Computed values

| Compound | Space group | System | experiment | Functional | Remark | Result |
|---|---|---|---|---|---|---|
| Sc5TiN6 | #12 | - | - | DFT (r2SCAN) | - | shear modulus 178 GPa; Young's modulus 423 GPa |
| CuZnGaTe3 | Cm | (112) surface | - | DFT (r2SCAN) | - | surface energy 0.3 J/m2 |
| YRhGa3Ge (101) surface | #107 | - | - | DFT (r2SCAN) | - | surface energy 1.2 J/m2 |
| VCr2C | #63 | - | - | DFT (r2SCAN) | - | formation energy -0.1 eV/atom |
| Cu7MnCr8O32 | #2 | - | - | r2SCAN+U | the magnetic order is undecided | magnetic moment 0.0 μB/atom |
| rock-salt zinc oxide (100) surface | - | - | ZnO (P63mc): ionisation energy 7.82 eV (photothreshold), electron affinity 4.3 eV (quoted as conduction band energy) | r2SCAN+rVV10 | - | semilocal ionisation energy 5.32 eV; semilocal electron affinity 3.74 eV |
| InSbSe | #6 | - | - | r2SCAN+rVV10 | - | binding energy of a hydrogen-like donor 58.4 meV; orbital radius of a hydrogen-like donor 12.7 Å; static permittivity that screens a point charge 9.7 |
| Zr3Ga2 (310) surface | #127 | - | - | DFT (r2SCAN) | - | work function 3.9 eV |
| TiSeBr | P21/m | - | - | r2SCAN+rVV10 | - | formation energy -1.4 eV/atom |
| Bi2Ga2Te5 | #164 | - | - | rev-vdW-DF2 | - | magnetic moment 0.0 μB/atom |
| SrIr2Ge2 | #139 | - | - | r2SCAN+rVV10 | - | calculated band gap 0.0 eV |
| Ag8Cd4MnSn3Se12S4 | #8 | - | - | r2SCAN+rVV10 | - | largest atomic moment 3.59 μB; magnetisation 0.04 T; size of the spin polarisation at Fermi level 96 %; lead of parallel spins over the best other order 23 meV per magnetic atom |
| Hf15AuC8N8 (10-1) surface | #1 | - | - | DFT (r2SCAN) | - | surface energy 2.2 J/m2 |
| Cu2Zn | #164 | - | - | r2SCAN+D4 | - | density 8.89 g/cm³; energy above competing phases 51 meV/atom; states at Fermi level 0.25 per eV per atom |
| Cu2CdSiSe3S | #8 | - | - | HSE06+D3 | - | magnetic moment 0.0 μB/atom |
| TbNi4B | #191 | - | saturation moment per atom 0.983 μB | DFT (r2SCAN) | 4f moments left out | magnetic moment 0.0 μB/atom |